Computed values

Formula; Symmetry; System; Functional; Remark; Binding energy to the dislocation (positive if they attract, Fermi level 0.28 eV above the valence band) [eV]; Binding energy to the dislocation (positive if they attract, Fermi level 1.72 eV above the valence band) [eV]
SiC (carborundum); F-43m, #216; tantalum on the silicon site at the undissociated screw dislocation, Burgers vector 1/2⟨110⟩, line along ⟨110⟩, core structure: glide set, reconstructed with a double period, one defect per 12.3 Å of line; r2SCAN meta-GGA; this method missed its lab check in Si; 1.22; 1.34